Computed values

Crystal & Symmetry & System & Functional & Result \\
\hline
Ge64Pd & R-3m & Au_i defect & the study of a defect (r²SCAN, against HSE06's band edges) & defect formation energy for a midgap Fermi level, minimized over the allowed atomic chemical potentials 1.80 eV; interstitial E_f at EF = Eg/2 (elemental chemical potential) 1.80 eV \\
β-C2O4Zn & - & - & DFT-r2SCAN & net spin moment 0.0 μ_B/atom \\
Cs2(NO2)(NO3) & Ima2 & - & r²SCAN+rVV10 & mean atomic volume 18 Å³ per atom \\
Tb6FeBi2 & P-62m & - & r²SCAN+rVV10 & bulk modulus B0 59 GPa \\